Calculated properties

## the aqueous cleavage of the Si-Si bond of SiH2(SiH3)-SiH3 (a cluster model of silicon) by HF with H3O⁺, 3 further explicit waters, etchant at 1 mol/L, its parts already together, direct path with no adduct
ωB97M-V/C-PCM//B3LYP-D4 results
remark: this method missed its lab check
ΔG‡ at 25 °C (maximum rise in G from the reactants or any prior minimum): 159.1 kJ/mol
per-bond log10 TST rate (rate in s⁻¹) for 1 M preassociated etchant at T = 25 °C: -15.1

## Mo–O bond cleavage in MoO2(OH)-OMoO2OH (MoO3 cluster model) by HO2⁻ in aqueous solution with the anion's O–O bond left intact, microsolvated by 3 extra waters, 1 mol/L etchant, metal binds the entering ligand first
ωB97M-V/C-PCM//B3LYP-D4 results
remark: this method missed its lab check; the vibrations don't confirm a saddle; the metal has fewer neighbors than in many solids, so may react far more easily than its film; the metal may hold too few waters; ωB97M-V's barriers on metals are below measured ones; forms with a further bridge, which can be much lower, were left out
ΔG‡ at 25 °C (maximum rise in G from the reactants or any prior minimum): 43.3 kJ/mol
log10 of the per-bond transition state theory rate in s⁻¹ at 25 °C in 1 M etchant: 5.2